Computed values

amorphous SiO$_{2}$ with 4.1 OH/nm², band of the Mo-Cl stretch of Cl bonded to Mo (one mode per cell) at the reacting site after the step O-H* + O-MoCl4* → (O)2MoCl3* + HCl (earlier: MoCl5 binds at O-H and loses Cl as HCl), 1.5 nm² cell by PBEsol (remark: such values missed their lab check in r2SCAN+rVV10; one small patch, and a learned potential made the glass; another conformer than in r2SCAN+rVV10; the product may have lower forms; less sure, as it couples to atoms that were held) → ν̃_harm 393 cm^-1